DFT results

Cu6La2Ba4O13 (Fmmm)
functional: r²SCAN shifted to the HSE06 gap
calculated E_onset − E_g: 0.08 eV
photon energy at which the direct absorption coefficient reaches 10 μm⁻¹: 2.87 eV
coefficient of direct absorption for 589 nm light: 0.00 per μm
η_max of an ideal 0.5 μm thick solar cell (direct transitions only): 11.8 %

IrCs3F7 (P4/mbm)
functional: r²SCAN shifted to the HSE06 gap
calculated E_onset − E_g: 3.16 eV
photon energy at which the direct absorption coefficient reaches 10 μm⁻¹: 5.85 eV
coefficient of direct absorption for 589 nm light: 0.00 per μm
η_max of an ideal 0.5 μm thick solar cell (direct transitions only): 0.6 %